Calculated properties

| formula | space group | case | theory | remark | result |
|---|---|---|---|---|---|
| diamond cubic Si | Fd-3m | Bi on Si's site, charge 0, spin 1/2, about Td symmetry, nucleus: Si with 4 Si at 2.36 Å, 6.8 Å from the atom with the most spin, mean of 4 alike | HSE06 hybrid DFT | the cell is far too small for this state | Voronoi spin population of the atom 0.001 electrons; net s-electron spin within the atom's projector augmented-wave sphere 0.001 electrons |
| m-hafnium dioxide | - | W at the Hf position paired with Sc at the Hf position, charge -1, spin 1, about C1 symmetry, nucleus: Hf with 7 O at 2.05 to 2.25 Å, 3.41 Å from the atom with the most spin | HSE06 hybrid DFT | - | Voronoi spin population of the atom 0.004 electrons; d contribution to the site's PAW-sphere spin magnetisation 0.003 electrons |
| 4H-carborundum | - | vanadium at the Si position paired with B at the C position, 4H polytype, charge -1, spin 1/2, on the quasi-cubic site of C and the quasi-cubic site of Si, about Cs symmetry, nucleus: V with 3 C at 1.97 to 1.98 Å and 1 B at 2.00 Å, part of the defect and with the most spin | PBEsol on HSE06 geometries | a mean over unlike nuclei or directions; sensitive to the k-mesh | Voronoi spin population of the atom 0.850 electrons |
| hafnium zirconate | Pc | Ti at the Hf position paired with Al at the Zr position, polar orthorhombic phase, Hf and Zr in alternate (001) planes, charge 0, spin 1/2, about C1 symmetry, nucleus: Hf with 7 O at 2.00 to 2.31 Å, 2.31 Å from the atom with the most spin | DD-PBE0 on HSE06 geometries | a lower, rearranged state exists | Voronoi spin population of the atom -0.008 electrons |
| zirconium orthosilicate | I41/amd | N at the O position paired with F at the O position, charge -1, spin 1/2, about Cs symmetry, nucleus: Zr with 7 O at 2.15 to 2.32 Å and 1 F at 2.26 Å, with the most spin | PBEsol on HSE06 geometries | this charge is never the stable one | Voronoi spin population of the atom 0.501 electrons |
| zinc blende SiGe | F-43m | missing Si atom paired with Sn at the Ge position, an ordered alloy, charge 0, spin 1, about C3v symmetry, nucleus: Ge with 3 Si at 2.40 to 2.45 Å, with the most spin, mean of 3 alike | HSE06 hybrid DFT | the ground state is unsure; probably depends on the cell's size | Voronoi spin population of the atom 0.272 electrons; net s-electron spin within the atom's projector augmented-wave sphere 0.031 electrons; p-projected spin magnetization within the atom's PAW sphere 0.129 electrons |
| α-aluminium oxide | - | Zr at the Al position paired with Hf at the Al position, charge +1, spin 1/2, about C3 symmetry, nucleus: Hf with 6 O at 2.00 to 2.13 Å, part of the defect, 2.75 Å from the atom with the most spin | r2SCAN on HSE06 geometries | - | Voronoi spin population of the atom 0.260 electrons |